DFT results

Within r²SCAN, tetragonal Au4Pd7Dy in #123 (remark: 4f moments left out) is found to have a net magnetic moment μ of 0.00 μB/atom. orthorhombic InYTe3 in #40 was studied in r²SCAN+rVV10, where its net magnetic moment μ equals 0.00 μB/atom. Within HSEsol, tetragonal Al32Sb16AsP15 in #82 is found to have a net magnetic moment μ of 0.00 μB/atom. ThScRh8B8 in P-4m2 was studied in r²SCAN, where its net magnetic moment μ equals 0.00 μB/atom. tetragonal MnMg3Te4 in #121 was studied in r²SCAN+rVV10, where its net magnetic moment μ equals 0.00 μB/atom. SrPd2Tl2 in Pnma was studied in r²SCAN, where its net magnetic moment μ equals 0.00 μB/atom. Within r²SCAN+rVV10, La10Bi3Te3 in P-62m is found to have a net magnetic moment μ of 0.00 μB/atom. Within r²SCAN, orthorhombic Y4NaSe5 in #71 is found to have a net magnetic moment μ of 0.00 μB/atom. monoclinic Ni2Sb3Te in #6 was studied in r²SCAN, where its net magnetic moment μ equals 0.00 μB/atom. monoclinic Mn2Na3SbO6 in #12 was studied in r²SCAN, where its net magnetic moment μ equals 0.00 μB/atom. Within r²SCAN, monoclinic GaMgAgSe3 in #8 is found to have a net magnetic moment μ of 0.00 μB/atom. Within r²SCAN, orthorhombic Al2Pd5Si in #55 is found to have a net magnetic moment μ of 0.00 μB/atom.